DFT results

formula, space group, system, method, result
Fe2CoPd3(110) surface, P4/mmm, 7.5 Å slab, PBEsol, E_vac − E_F 4.7 eV
In2Al2GaP4As, Imm2, -, PBEsol+D3(BJ), average electron effective mass 0.11 m₀
PdPt2NiGe2, P3m1, -, PBEsol, mean atomic volume 15 Å3/atom
Y4PdCu2Zn, R-3m, -, PBEsol, compression modulus 80 GPa
CoNiB2, C2/m, -, PBEsol, average DOS within approximately ±0.4 eV of the Fermi level 0.452 states/eV per atom; G_Hill 138.4 GPa; VRH Young's modulus 360.4 GPa; isotropic Poisson ratio (VRH) 0.302; polycrystalline P-wave velocity 8.066 km s⁻¹; transverse acoustic velocity v_T in polycrystalline form 4.295 km s⁻¹
Ca3SiO, Imma, "Te substituting for Si, 1 in 6", PBEsol, substitutional energy -0.5 eV
Zn3Mo2O9, P21/m, -, TM, calculated width of the largest electronic gap close to E_F 3.021 eV; calculated HOMO-LUMO gap 3.021 eV
Ta3Sn, Pm-3n, "Cr substituting for Ta, 1 in 24", HSEsol, average DOS within approximately ±0.4 eV of the Fermi level 0.735 states/eV per atom